{"formula": "a-(MgO)0.649(Al2O3)0.236(Ta2O5)0.115", "xc": "a learned potential", "mass density [g/cm³]": 4.297, "atomic number density [atoms/nm³]": 84.17, "mean coordination number (CN) of cations": 4.895}
{"formula": "amorphous Si77Mg23 oxynitride with 48% N", "xc": "r2SCAN+rVV10", "remark": "a learned potential made the glass", "mass density [g/cm³]": 2.831, "Young's modulus of elasticity [GPa]": 150, "cation coordination number (mean)": 4.18, "average nearest-neighbor bond length [angstrom]": 1.793, "formation energy relative to the pure elements [eV atom⁻¹]": -2.01}